Computed values

DFT (PBE) run on WMn2Sn (110) (space group Fm-3m), 4.3 Å thick layer (remark: doubtful) finished: surface energy = 1.75 J m-2
DFT (PBE) run on θ-TaN (space group P-6m2), (11-20) surface, 8.8 Å film (remark: doubtful: it includes the strain energy of another functional's geometry) finished: surface energy = 3.40 J m-2
r2SCAN+rVV10 run on RhCuF8 (100) (space group Imm2), 6.2 Å thick layer (remark: doubtful: it includes the strain energy of another functional's geometry) finished: surface energy = 1.01 J m-2
DFT (PBEsol) run on WMn (010) (space group Cmmm), 8.6 Å thick layer finished: surface energy = 3.16 J m-2
DFT (PBEsol) run on Li2PtGa (space group F-43m), (110) surface, 6.3 Å film finished: surface energy = 1.09 J m-2
RPBE run on IrRh5 (space group C2/m), (100) surface, 19.9 Å film (remark: doubtful: it includes the strain energy of another functional's geometry) finished: surface energy = 1.83 J m-2
SevenNet-l3i5+D3(BJ) (machine-learned potential) run on RbTlO (100) (space group P4/nmm), 5.1 Å thick layer finished: surface energy = 0.21 J m-2
DFT (PBE) run on Ni2GaBi (100) (space group Pmn21), 8.1 Å thick layer finished: surface energy = 0.94 J m-2
DFT (PBE) run on LaPdGa3 (100) (space group I-4m2), 6.3 Å thick layer (remark: doubtful: it includes the strain energy of another functional's geometry) finished: surface energy = 1.10 J m-2
MACE-MPA-0 (machine-learned potential) run on rhombohedral Bi (11-20), 6.9 Å thick layer finished: surface energy = 0.37 J m-2; vs experimental value: Bi (phase not stated): mean surface energy 0.55 J/m² (523 K, approximate value)
MACE-MPA-0 (machine-learned potential) run on Co2NiSi6 (11-20) (space group P-3m1), 3.8 Å thick layer finished: surface energy = 1.51 J m-2
MACE-MPA-0 (machine-learned potential) run on Li2TaNbO6 (11-20) (space group R-3), 5.2 Å thick layer finished: surface energy = 0.78 J m-2
DFT (r2SCAN) run on TaNbAl6 (space group C2/m), (010) surface, 5.7 Å film finished: surface energy = 2.18 J m-2
DFT (PBE) run on wurtzite InP (10-10) (space group P63mc), 7.3 Å thick layer finished: surface energy = 0.49 J m-2; vs experimental value: InP (F-43m): surface energy 0.86 J/m² ((110) face, fracture surface energy)
DFT (PBE) run on MoCoNiCu (100) (space group I-4m2), 5.4 Å thick layer finished: surface energy = 2.43 J m-2
SevenNet-l3i5 (machine-learned potential) run on cubic Ag2O (111), 13.6 Å thick layer finished: surface energy = 0.43 J m-2
rev-vdW-DF2 run on Ti2SeS (100) (space group Imm2), 6.6 Å thick layer (remark: doubtful: it includes the strain energy of another functional's geometry) finished: surface energy = 1.64 J m-2
rigid-ion Morse (force field) run on ZrO2 (001) (space group Pnma), 4.8 Å thick layer finished: surface energy = 0.93 J m-2; vs experimental value: ZrO2 (amorphous): mean surface energy 0.7 J/m² (surface enthalpy, derived from calorimetric data)
PET-MAD-S 1.6+D3(BJ) (machine-learned potential) run on Li2TiF6 (space group P42/mnm), (001) surface, 8.9 Å film finished: surface energy = 0.47 J m-2
DFT (PBE) run on Ru2GeSi (001) (space group P21), 14.3 Å thick layer (remark: doubtful: it includes the strain energy of another functional's geometry) finished: surface energy = 2.05 J m-2
PET-OMat-S (machine-learned potential) run on Na2Pt (10-10) (space group P63/mmc), 8.5 Å thick layer finished: surface energy = 0.38 J m-2
DFT (r2SCAN) run on chalcopyrite-type ZnSnSb2 (110), 4.4 Å thick layer finished: surface energy = 0.46 J m-2
PET-OMat-S (machine-learned potential) run on WC-type NbN (11-20) (space group P-6m2), 4.4 Å thick layer finished: surface energy = 2.65 J m-2
DFT (PBEsol) run on Sc2AlN3 (001) (space group Immm), 4.6 Å thick layer finished: surface energy = 3.16 J m-2